{"compound": "Te2Se", "space_group": "R3m", "method": "r²SCAN+D3(BJ)", "theoretical smallest direct gap [eV]": 0.817}